First-principles data

Task: estimate the r2SCAN+SOC result for the (100) surface of Ti2Pt2Pd (P4/mbm) (7.3 Å film).
Answer: electronic DOS in a window of about ±0.2 eV centered on the Fermi energy 0.956 states/eV per atom

Task: estimate the OFR2 result for the (001) surface of TiGa$_{2}$ (I4$_{1}$/amd) (d$_{slab}$ = 18.1 Å) (remark: doubtful: it includes the strain energy of another functional's geometry).
Answer: specific surface energy 1.40 J/m²

Task: estimate the r2SCAN+D3(BJ) result for a neutral nitrogen vacancy ($\mathrm{V_{N}}$) (site 1 of 7) in Sc$_{3}$InAl$_{3}$N$_{7}$ (Cm) (42 atoms/cell).
Answer: calculated widest gap in the density of states around E$_{F}$ 1.403 eV and calculated HOMO-LUMO energy gap ΔE$_{HL}$ 0.000 eV

Task: estimate the hybrid DFT (HSE06) result for the (110) surface of Mg$_{5}$La$_{2}$Y (I4/mmm) (d$_{slab}$ = 10.3 Å) (remark: doubtful: it includes the strain energy of another functional's geometry).
Answer: specific surface energy 0.86 J/m²

Task: estimate the DFT (r2SCAN) result for CaC$_{6}$ (P6$_{3}$/mmc).
Answer: electronic DOS in a window of about ±0.4 eV centered on the Fermi energy 0.202 states/eV per atom

Q: What does DFT (r2SCAN) give for a neutral magnesium vacancy ($\mathrm{V_{Mg}}$) (next to 3 Ni and 5 Rh) in Mg$_{4}$Rh$_{3}$Ni (R$\bar{3}$m) (32-atom supercell, elemental reference states)?
A: The defect formation enthalpy ΔH$_{f}$ is 3.31 eV.

Task: estimate the DFT (LDA) result for TiCrN (P4/nmm).
Answer: electronic DOS in a window of about ±0.4 eV centered on the Fermi energy 0.552 states/eV per atom

Q: What does DFT (LDA) give for a neutral phosphorus vacancy ($\mathrm{V_{P}}$) (site 6 of 8) in ordered In$_{0.375}$Al$_{0.625}$P (R3m) (48 atoms/cell)?
A: The calculated widest gap in the density of states around E$_{F}$ is 0.444 eV and the calculated HOMO-LUMO energy gap ΔE$_{HL}$ is 0.000 eV.

Task: estimate the DFT-PBEsol result for Re substituting for Mn in WMn4Al (F-43m) (1 in 16).
Answer: substitutional energy 0.67 eV

Task: estimate the DFT-PBEsol result for TiNi$_{4}$P$_{2}$ (P4$_{2}$/mnm).
Answer: cell volume per atom 11.4 Å^3/atom

Task: estimate the HISS result for the (001) surface of LaZrCu (Cmcm) (d$_{slab}$ = 12.3 Å).
Answer: electron work function 3.48 eV

Task: estimate the DFT (r2SCAN) result for a neutral Ag vacancy (site 4 of 4) in Ag4Al7 (P1) (33-atom cell, Al-rich).
Answer: defect formation enthalpy ΔH$_{f}$ 0.62 eV

Q: What does hybrid DFT (HSE06) give for Cs$_{2}$Ca$_{2}$H$_{2}$Cl$_{3}$F (Fmmm) (remark: doubtful: the cell and its end members may not have kept one structure)?
A: The enthalpy of mixing ΔH$_{mix}$ from the P4/mmm end members CsCaHF$_{2}$ and CsCaHCl$_{2}$ is 25.26 meV per atom.

Task: estimate the r2SCAN+rVV10 result for the (010) surface of TiV$_{4}$Cr (C2/m) (d$_{slab}$ = 6.2 Å).
Answer: electron work function 4.84 eV

Task: estimate the DFT (r2SCAN) result for silver-site cadmium ($\mathrm{Cd_{Ag}}$) in CaAg$_{2}$Se$_{2}$ (P$\bar{3}$m1) (site fraction 1/12).
Answer: calculated widest gap in the density of states around E$_{F}$ 0.869 eV and calculated HOMO-LUMO energy gap ΔE$_{HL}$ 0.000 eV

Q: What does DFT-PBEsol give for the (110) surface of HfZr$_{2}$Cu (P4/mmm) (d$_{slab}$ = 11.1 Å)?
A: The electron work function is 3.91 eV.

Task: estimate the DFT (r2SCAN) result for the (11$\bar{2}$0) surface of Ti$_{2}$AgAl$_{3}$ (P3m1) (d$_{slab}$ = 5.8 Å).
Answer: specific surface energy 1.37 J/m²

Task: estimate the mBJ result for oxygen-site chlorine ($\mathrm{Cl_{O}}$) (next to 2 Mg, 2 V and 2 Zn) in Mg$_{6}$VZnO$_{8}$ (P4/mmm) (Cl doping level: 6.25%) (remark: doubtful: the moment doesn't fit the electron count, so bands are partly filled on this k-mesh).
Answer: total spin moment per cell 5.756 μB and maximum site-projected spin moment 2.556 μB

Task: estimate the PBEsol+DMFT result for the (100) surface of Mn$_{3}$Ga$_{2}$Al$_{2}$ (C2/m) (d$_{slab}$ = 4.0 Å).
Answer: largest persistent d-electron local moment in the paramagnet 3.507 μB and largest instantaneous d-electron local moment 3.647 μB

Q: What does r2SCAN+D3(BJ)-ATM give for the (100) surface of Sr$_{2}$GeAsSb (P$\bar{1}$) (d$_{slab}$ = 13.5 Å)?
A: The calculated E$_{g}$ (direct) is 0.939 eV.

Q: What does BEEF-vdW give for iridium-site manganese ($\mathrm{Mn_{Ir}}$) (11-fold site) in Ir$_{3}$Si$_{2}$ (P$\bar{3}$m1) (site fraction 1/18)?
A: The substitutional energy is 0.91 eV.

Task: estimate the DFT (r2SCAN) result for Cl substituting for Te in La3Te4 (I-43d) (1 in 16).
Answer: lattice parameter a 9.718 angstrom, ⟨d⟩ from the doped site to its 9 NNs 3.579 angstrom and atomic volume change ΔΩ/Ω$_{0}$ 0.005 %

Task: estimate the DFT (r2SCAN) result for lanthanum orthoantimonate (LaSbO$_{4}$) (I4$_{1}$/a) (remark: doubtful).
Answer: direction-averaged hole mass m$_{h}$ (harmonic mean) 4.016 mₑ

Task: estimate the r2SCAN+rVV10 result for PdFe$_{4}$Ni$_{2}$ (P$\bar{1}$).
Answer: electronic DOS in a window of about ±0.4 eV centered on the Fermi energy 0.696 states/eV per atom, spin polarization near the Fermi level -62.45 % and maximum site-projected spin moment 3.048 μB